DFT results

DFT (r2SCAN) run on orthorhombic Co2MoTa3 [Fmm2, orthorhombic] finished: N(E_F) = 0.79 per eV per atom
DFT (r2SCAN) run on monoclinic Ir2Rh2Ni3 [C2/m, monoclinic] finished: N(E_F) = 1.10 per eV per atom
DFT (r2SCAN) run on orthorhombic Gd4C2Cl3 [Pnma, orthorhombic] finished: N(E_F) = 0.21 per eV per atom
DFT (r2SCAN) run on hexagonal InHo2 [P63/mmc, hexagonal] finished: N(E_F) = 0.91 per eV per atom
r2SCAN+rVV10 run on hexagonal BiAuLa [P63/mmc, hexagonal] finished: N(E_F) = 0.043 per eV per atom
DFT (r2SCAN) run on tetragonal SnAu2MgBa [I-4m2, tetragonal] finished: N(E_F) = 0.43 per eV per atom
DFT (r2SCAN) run on Ti2InGa [P4/mmm] finished: N(E_F) = 0.63 per eV per atom
DFT (r2SCAN) run on monoclinic Cr4As3 [Cm, monoclinic] finished: N(E_F) = 0.36 per eV per atom
DFT (r2SCAN) run on Cr3Fe2Si2 [R3m] finished: N(E_F) = 0.61 per eV per atom
DFT (r2SCAN) run on trigonal V2CsTeO8 [P-3, trigonal] finished: N(E_F) = 0.34 per eV per atom
DFT (r2SCAN) run on tetragonal Cu2SrSb2 [I4/mmm, tetragonal] finished: N(E_F) = 0.35 per eV per atom
r2SCAN+rVV10 run on In3Se [Imma] finished: N(E_F) = 0.39 per eV per atom
DFT (r2SCAN) run on orthorhombic AuSrBaGe2Si [Fmmm, orthorhombic] finished: N(E_F) = 0.15 per eV per atom
DFT (r2SCAN) run on orthorhombic Zn2LaSb2 [Cmcm, orthorhombic] finished: N(E_F) = 0.36 per eV per atom
DFT (r2SCAN) run on Ca2PdCuSb2 [P-6m2] finished: N(E_F) = 0.28 per eV per atom
DFT (r2SCAN) run on rhombohedral Bi2Ag9Sr [R-3m, rhombohedral] finished: N(E_F) = 0.44 per eV per atom
DFT (r2SCAN) run on hexagonal ordered Ba0.5Sr0.5InSn [P63/mmc, hexagonal] finished: N(E_F) = 0.29 per eV per atom
DFT (r2SCAN) run on monoclinic Ir2Ni3B2 [C2/m, monoclinic] finished: N(E_F) = 0.78 per eV per atom
DFT (r2SCAN) run on rhombohedral Al4PdIr2La [R-3m, rhombohedral] finished: N(E_F) = 0.38 per eV per atom
DFT (r2SCAN) run on rhombohedral Pt2Eu3 [R-3, rhombohedral] finished: N(E_F) = 0.69 per eV per atom
r2SCAN+rVV10 run on orthorhombic InCu2Te3 [Imm2, orthorhombic] finished: N(E_F) = 0.42 per eV per atom
DFT (r2SCAN) run on hexagonal RuMoP2 [P63/mmc, hexagonal] finished: N(E_F) = 0.40 per eV per atom
DFT (r2SCAN) run on Zr3V3N [Fd-3m] finished: N(E_F) = 0.81 per eV per atom
DFT (r2SCAN) run on tetragonal Zr5Hf4Mg [P4/mmm, tetragonal] finished: N(E_F) = 1.16 per eV per atom